DFT results

Task: estimate the PBEsol (partly with r2SCAN force constants) + T-matrix and Boltzmann transport result for O on C's site in 3C-SiC (F-43m) (charge +2, no free-carrier scattering, 1e20 defects/cm³) (remark: the same calculation in r2SCAN missed its lab check on dopants that give free carriers; the defect's scattering is probably a little low).
Answer: ⟨τph-def⁻¹⟩ at 2 THz (IFC perturbation only) 0.13 ns⁻¹, ⟨τph-def⁻¹⟩ at 3 THz (IFC perturbation only) 0.85 ns⁻¹, ⟨τph-def⁻¹⟩ at 4 THz (IFC perturbation only) 4.2 ns⁻¹, ⟨τph-def⁻¹⟩ at 6 THz (IFC perturbation only) 140 ns⁻¹, ⟨τph-def⁻¹⟩ at 8 THz (IFC perturbation only) 72 ns⁻¹ and ⟨τph-def⁻¹⟩ at 12 THz (IFC perturbation only) 110 ns⁻¹

Q: What does PBEsol (partly with r2SCAN force constants) + T-matrix and Boltzmann transport give for a Be_Ga center in beta-gallium sesquioxide (tetrahedral Ga site, charge -1, no free-carrier scattering, 1e20 defects/cm³) (remark: the same calculation in r2SCAN missed its lab check on dopants that give free carriers; the defect's scattering is probably a little low; the change in the bonds probably reaches beyond the atoms calculated; the longest shear waves are probably too slow)?
A: The ⟨τph-def⁻¹⟩ at 1 THz (IFC perturbation only) is 0.053 ns⁻¹.

Task: estimate the r2SCAN + T-matrix and Boltzmann transport result for a Fe_i center in carbon (Fd-3m) (charge -2, no free-carrier scattering, 1e20 defects/cm³) (remark: this method missed its lab check on dopants that give free carriers).
Answer: ⟨τph-def⁻¹⟩ at 4 THz (IFC perturbation only) 0.89 ns⁻¹, ⟨τph-def⁻¹⟩ at 6 THz (IFC perturbation only) 5.2 ns⁻¹, ⟨τph-def⁻¹⟩ at 8 THz (IFC perturbation only) 20 ns⁻¹, ⟨τph-def⁻¹⟩ at 12 THz (IFC perturbation only) 130 ns⁻¹, ⟨τph-def⁻¹⟩ at 16 THz (IFC perturbation only) 260 ns⁻¹ and ⟨τph-def⁻¹⟩ at 24 THz (IFC perturbation only) 210 ns⁻¹